## La4Se5S (space group Pm)
DFT-HSE06 results
calculated smallest direct gap: 1.543 eV

## ScMoFe4 (space group F-43m)
DFT-r2SCAN results
remark: doubtful
formation energy: 0.06 eV/atom

## CrNi4 (space group I4/m), on the lattice of WNi4
DFT-PBEsol results
density of states within about 0.2 eV of the Fermi level: 1.408 states/eV per atom

## Pt2AgAu (space group P2/m), under biaxial strain of -1% in the (001) plane
SOGGA results
lowest optical phonon at the zone centre (negative if imaginary): 72.05 cm⁻¹

## Cd2HgZnS4 (space group Cm)
DFT-HSE06 results
formation energy: -0.68 eV/atom

## TiWSSe3 (space group P3m1)
rVV10 results
lowest optical phonon at the zone centre (negative if imaginary): 22.41 cm⁻¹

## Ti2AgIn (space group P4/mmm)
DFT-PBEsol results
density of states within about 0.2 eV of the Fermi level: 1.282 states/eV per atom
mean Fermi velocity: 2.777 10⁵ m/s
spin polarisation near the Fermi level: -6.41 %
largest spin moment on one atom: 0.270 μB

## SnGe3Se2STe (space group Pm)
MVS results
hole mass (harmonic mean over directions): 0.664 m_e